Task: estimate the HSE06 result for a neutral missing Ge atom (VGe) in AgGeAsO5 [C2/c, #15] (32-atom cell) (remark: doubtful).
Answer: calculated width of the largest electronic gap close to E_F 1.522 eV

Q: What does TM give for a (0 1 0)-oriented CsRbTlSb surface [Imm2, #44] (12.4 Å film) (remark: doubtful: it includes the strain energy of another functional's geometry)?
A: The surface energy is 0.26 J/m².

Q: What does HISS+SOC give for a 2D sheet of GaBNP [C2/m, #12] (5 layers)?
A: The calculated bandgap is 2.49 eV.

Q: What does MS-PBEl give for CaLa2Ni2 [Cmmm, #65]?
A: The calculated bandgap is 0.00 eV.

Task: estimate the HISS result for the (11-20) surface of Pt3Ag [R-3m] (6.9 Å film).
Answer: work function Φ 4.67 eV

Task: estimate the PBEsol result for Hf2Ir2Co2ZnIn [P-4m2].
Answer: magnetization M 0.13 Bohr magnetons per atom

Q: What does r²SCAN+SOC give for a (1 0 0)-oriented Mg2YAu surface [Cmcm, #63] (10.9 Å film)?
A: The work function Φ is 3.56 eV.

Task: estimate the PBEsol result for Ca2Ga7Ge [P-4m2, #115].
Answer: D(E) averaged from about 0.4 eV below to about 0.4 eV above E_F 0.284 states/eV per atom

Q: What does PBEsol give for Y5Bi4Se [I4/m, #87]?
A: The D(E) averaged from about 0.2 eV below to about 0.2 eV above E_F is 0.247 states/eV per atom.

Task: estimate the BEEF-vdW result for a (0 1 0)-oriented La2PtSn2 surface [C2/m, #12] (9.3 Å film) (remark: doubtful: it includes the strain energy of another functional's geometry).
Answer: surface energy 1.08 J/m²

Q: What does r2SCAN give for a neutral missing La atom (VLa) in La2Rh4CuSn3 [P-4m2, #115] (30-atom cell, from the pure elements)?
A: The E_f is 4.18 eV.

Q: What does PBEsol give for S-site O (OS) (site 2 of 3) in Sc6SeS5 [C2/m, #12] (1 in 20)?
A: The D(E) averaged from about 0.4 eV below to about 0.4 eV above E_F is 0.522 states/eV per atom.

Q: What does r²SCAN+rVV10 give for Mg7CoGe6O21 [P1, #1] (far pair) (remark: doubtful: it includes the strain energy of another functional's geometry)?
A: The pair association energy (negative favors association) is -0.013 eV.

Task: estimate the HSEsol result for Fe2RuNi2Cu [C2, #5].
Answer: magnetization M 1.15 Bohr magnetons per atom

Q: What does HSE06+D3 give for a 2D sheet of ordered W0.5Mo0.5S0.5Se1.5 [Pmc2_1, #26] (1 layer)?
A: The calculated bandgap is 2.17 eV.

Task: estimate the HSE06 result for a (1 1 0)-oriented Sr2AgGa surface [P4/mmm, #123] (10.8 Å film).
Answer: calculated bandgap 0.00 eV

Q: What does PET-MAD-S 1.6 (machine-learned potential) give for S-site As (AsS) (site 2 of 5) in ordered PbS0.625Se0.375 [Pm, #6] (1 in 10)?
A: The ΔE_sub is 1.39 eV.

Q: What does HSE06 give for a (1 0 0)-oriented ordered In0.25Ga0.25Al0.5P surface [I-42m, #121] (8.4 Å film)?
A: The ionization potential (IP) is 5.77 eV.

Task: estimate the optB88-vdW result for the (010) surface of LiSeAsS [Cm] (10.6 Å film).
Answer: ionization potential (IP) 5.24 eV

Task: estimate the HSE06 result for a (11-20)-oriented TiHf2NbC4 surface [R3m, #160] (8.0 Å film).
Answer: calculated bandgap 0.00 eV

Task: estimate the HSE06 result for F-site O (OF) (next to 8 F, 1 La, 1 Na and 2 Sr) in NaSrLaF6 [P3, #143] (16.7% O).
Answer: calculated width of the largest electronic gap close to E_F 3.889 eV, calculated energy separation between the highest filled and lowest empty states 3.534 eV, total magnetic moment per cell 1 μB and largest local magnetic moment (spin contribution) 0.915 μB

Q: What does r²SCAN+SOC give for a neutral Sn vacancy in Pd8AuSn6 [R-3] (30-atom cell)?
A: The D(E) averaged from about 0.4 eV below to about 0.4 eV above E_F is 0.405 states/eV per atom.

Task: estimate the HSE06 result for a neutral interstitial N atom (N_{i}) in Mg2TiSn [P4/mmm, #123] (32-atom cell, from the pure elements) (remark: doubtful: it includes the strain energy of another functional's geometry).
Answer: E_f -1.94 eV

Q: What does HSE06 give for a (0 0 1)-oriented La3Pt2Cu4 surface [C2/m, #12] (8.0 Å film)?
A: The D(E) averaged from about 0.2 eV below to about 0.2 eV above E_F is 0.432 states/eV per atom.

Task: estimate the PET-OMat-S (machine-learned potential) result for ordered LiBa0.5Sr0.5Bi [P-3m1, #164].
Answer: G_VRH 18.99 GPa, polycrystalline Young's modulus (Hill) 45.94 GPa, elastic stiffness c11 60.01 GPa, elastic stiffness c12 10.14 GPa, elastic stiffness c13 18.82 GPa and elastic stiffness c33 29.84 GPa

Task: estimate the TASK result for a (1 0 1)-oriented Sr2Pd surface [I4/mcm, #140] (7.6 Å film) (remark: doubtful: the cell's symmetry or starting geometry may have kept it from a lower structure).
Answer: D(E) averaged from about 0.2 eV below to about 0.2 eV above E_F 0.563 states/eV per atom

Q: What does HISS give for the (010) surface of AcCN2F [P21/m] (8.2 Å film)?
A: The calculated direct gap E_g,dir is 5.105 eV.

Q: What does vdW-DF2 give for a (0 1 0)-oriented MgHf5N6 surface [C2/m, #12] (9.5 Å film)?
A: The work function Φ is 3.33 eV.

Q: What does PBEsol give for Cu-site Ni (NiCu) in Cu3AsS4 [P-43m, #215] (1 in 12)?
A: The D(E) averaged from about 0.4 eV below to about 0.4 eV above E_F is 0.433 states/eV per atom.

Task: estimate the HSE03 result for a (11-20) film of PtFeO2 (about 8 Å thick (on the ordered crystal's own axes)).
Answer: magnetization M 0.54 Bohr magnetons per atom

Task: estimate the HSE06 result for Cd substituting for Ga in Nb2GaC MAX phase [P63/mmc] (1 in 8).
Answer: ΔE_sub 1.13 eV

Q: What does PBEsol give for Sr2TeH2 [I4/mmm, #139]?
A: The directional harmonic mean hole mass ⟨1/m_h*⟩⁻¹ is 0.596 m_0, the G_VRH is 24.02 GPa, the polycrystalline Young's modulus (Hill) is 59.86 GPa, the elastic stiffness c11 is 93.05 GPa and the elastic stiffness c12 is 14.41 GPa.